Crystal & Space group & Case & Method & Remark & Result \\
\hline
CoCl$_2$ on Si-terminated CoSi$_2$(111) & - & - & detailed balance with unit sticking on r2SCAN+rVV10//rev-vdW-DF2 & the same calculation in rev-vdW-DF2 missed its lab check on binding energies & log10 of the desorption rate constant in s⁻¹ (200 °C) -13.6; log10 of the desorption rate constant in s⁻¹ (300 °C) -8.2; log10 of the desorption rate constant in s⁻¹ (400 °C) -4.4 \\
phosphosilicate glass with one P to eight Si (modelled as Si32P4O74) & - & reaction Si-O + HF → Si-F + H-O of one molecule with one Si-O bond, at one 1.6 Å bond picked as typical, with the attacked Si bonded to 4 O, and the leaving O to 2 Si at an angle of 156° to the bond & transition-state theory on r2SCAN+rVV10 & not checked against measurements; the glass is a bond-switching model; no tunnelling or back reaction & log10 of the prefactor in s⁻¹ (including the zero-point term, 900 °C) 11.6 \\
Cl in place of one Si atom 4.6 Å below the Si-terminated NiSi2(111) surface & - & - & BEEF-vdW on rescaled rev-vdW-DF2 geometries & the same calculation in rev-vdW-DF2 missed its lab check on pure metals & substitution energy (Cl taken from gaseous HCl minus ½ H2, Si returned to solid Si) 3.13 eV \\
amorphous InGaZnO4 of low density (5.53 g/cm³) & - & Zn atom (bonded to 4 O; 3.76 Å from the defect) at interstitial H (charge -1; as H on metal; nearest metals In at 1.9 Å, In at 2.0 Å, In at 3.6 Å, In at 3.7 Å and In at 3.7 Å) & LAK on r2SCAN geometries & such values missed their lab check; a learned potential made the glass; usually not the lowest form at this charge & quadrupole coupling C_Q of ⁶⁷Zn 28.8 MHz \\
Mo(110) surface, no adsorbates or surface termination groups & - & reaction Ru(dmbd)(CO)3 → Ru(dmbd)(CO)2* + CO* (dissociative adsorption; dmbd = 2,3-dimethylbutadiene), 1.12 nm² cell & r2SCAN+rVV10 & - & zero-point correction to the activation barrier (from the adsorbed state) -0.01 eV; zero-point correction to the transition-state energy (relative to the separated reactants) -0.05 eV; zero-point correction to the adsorption energy before reaction -0.04 eV; zero-point correction to the reaction energy (from the separated reactants to the product) -0.05 eV \\
an In vacancy with added H near the interface of amorphous HfO2 on amorphous In2O3 & - & 3.0 Å into the amorphous In2O3 from interface 1 & HSE06 hybrid DFT & one site in one model; includes a wider rearrangement of the stack; not checked against measurements & binding energy (positive if bound) relative to interstitial H 4.9 Å into the amorphous In2O3 (Fermi level at the VBM of amorphous In2O3) 0.12 eV; binding energy (positive if bound) relative to interstitial H 4.9 Å into the amorphous In2O3 (Fermi level at mid-gap of amorphous In2O3) -0.07 eV; binding energy (positive if bound) relative to interstitial H 4.9 Å into the amorphous In2O3 (Fermi level at the CBM of amorphous In2O3) 2.44 eV \\
gaseous NiCl2(NCMe) & - & name: (acetonitrile)dichloronickel & r2SCAN-D4//ωB97X-D3(BJ) & the singlet is spin-contaminated, so the true gap is probably about twice this & electronic energy of the singlet relative to the triplet 0.48 eV \\
amorphous indium zinc oxide with an atomic In:Zn ratio of 2:1 & - & In atom (bonded to 5 O at 2.01 to 2.26 Å), defect-free, quenched sample 2 & r2SCAN meta-GGA & such values missed their lab check, which had only other elements; a learned potential made the glass; the sign means little, as η is near 1 & quadrupole coupling C_Q of ¹¹⁵In -273 MHz; field-gradient asymmetry η 0.97 \\
SiClOH bound to the silicon-terminated (10$\bar{1}$1) face of hexagonal-phase MoSi$_2$ & - & - & rev-vdW-DF2 & - & shortest bond from adsorbate O to surface Si 1.85 Å; shortest bond from adsorbate Si to surface Mo 2.53 Å; shortest bond from adsorbate Si to surface Si 2.74 Å; O-H bond length within the adsorbate 0.98 Å; O-Si bond length within the adsorbate 1.87 Å; Si-Cl bond length within the adsorbate 2.09 Å \\
CH3CH2CH3 adsorbed on Si-terminated MnP-type RhSi(011) (axes b < a < c) & - & - & rev-vdW-DF2 & this method missed its lab check on binding energies & harmonic free energy of adsorption at 10 Pa (200 °C) 0.70 eV; harmonic free energy of adsorption at 10 Pa (300 °C) 0.91 eV; harmonic free energy of adsorption at 10 Pa (400 °C) 1.12 eV \\
molybdenum atom replacing rhodium at the Σ3 [1$\bar{1}$0](112) symmetric tilt grain boundary in RhAl of CsCl type & - & one solute atom per 0.87 nm² & RPBE & not checked against measurements & Rice-Wang change in the work of separation per solute atom (negative if embrittling) (solute left where the cleavage finds it) 1.09 eV \\
SrCd$_2$Ge$_2$ & I4/mmm & r2SCAN structure & DFT (PBEsol) & - & ballistic conductance per area (across the (001) plane) 0.522 ×10¹⁵ S/m²; ballistic conductance per area (across the (100) plane) 0.351 ×10¹⁵ S/m²; ballistic conductance per area (across the (110) plane) 0.359 ×10¹⁵ S/m²; ballistic conductance per area (across the (101) plane) 0.380 ×10¹⁵ S/m²; ballistic conductance per area (across the (111) plane) 0.373 ×10¹⁵ S/m² \\
the gas-phase dissociative ionization e⁻ + NiCl2(AsH3) → NiCl2⁺ + AsH3 + 2 e⁻ & - & - & r2SCAN-D4//ωB97X-D3(BJ) & not checked against measurements; a ground state's spin is unsure & thermochemical threshold energy at 0 K 12.02 eV \\
the gas-phase reaction RuCp2 → RuCp + Cp & - & - & ωB97M(2)//PBE0-D3(BJ) & not checked against measurements; far from the other functionals & bond dissociation enthalpy at 298 K 631.3 kJ/mol \\
silicon & - & complex of the O interstitial and substitutional In, charge +1, Cs symmetry & RPBE at r2SCAN's lattice & the structure may be metastable in r2SCAN & mean distance from O to 2 Si neighbours (for the defect's O, 64-site cell, one k-point) 1.673 Å \\
amorphous In-Ga-Zn oxide (In:Ga:Zn = 3:1:2) & - & In atom (bonded to 6 O; 3.86 Å from the defect) at an O vacancy holding one H (charge +1; as H on metal; the missing O was bonded to 3 In and 1 Zn; nearest metals Zn at 1.8 Å, In at 2.1 Å, In at 2.5 Å, In at 2.6 Å and Zn at 3.6 Å) & r2SCAN meta-GGA & not checked against measurements; a learned potential made the glass; without the cell's charged background, about 0.2 eV higher per unit of positive charge; with the core hole its sign may differ & initial-state In 1s binding-energy shift (relative to its element's mean in the defect-free film) -0.29 eV; initial-state In 1s binding-energy shift (relative to the same atom without the defect) 0.17 eV \\